{"compound": "Li2TiTeO6", "space_group": "Pmm2", "method": "CHGNet 0.3.0 (machine-learned potential)", "cell volume per atom [Å³ per atom]": 12.0}
{"compound": "L10 NiFe", "space_group": "P4/mmm", "method": "DFT-PBEsol", "remark": "without LO-TO splitting", "highest phonon wavenumber at q = 0 (without LO–TO splitting) [cm⁻¹]": 300}
{"compound": "TaZn₃", "space_group": "Pm3̄m", "method": "WC", "calculated band gap [eV]": 0.00}
{"compound": "Bi2S3", "system": "sheet, +1% biaxial strain in its plane", "method": "DFT (LDA)", "ionization potential (IP) [eV]": 6.54}
{"compound": "Mg3ZnO4", "space_group": "Cmmm", "system": "+1.5% uniaxial strain along [100]", "method": "MACE-MPA-0 (machine-learned potential)", "strain energy Es [meV atom⁻¹]": 1.608, "σ_uniaxial (tensile > 0) [GPa]": 3.465}
{"compound": "Mn₂ZnHgSb₄", "space_group": "P3̄m1", "method": "MACE-MPA-0 (machine-learned potential)", "remark": "not the ground state", "cell volume per atom [Å³ per atom]": 23.4}
{"compound": "Mg₃CdZn₂Te₆", "space_group": "P3m1", "method": "DFT-PBEsol", "E_f [eV atom⁻¹]": -0.53}
{"compound": "ZrGe₃Si₂N₈", "space_group": "C2", "system": "+3% biaxial strain in the (001) plane, other dimensions held", "method": "DFT (LDA)", "calculated band gap [eV]": 1.48}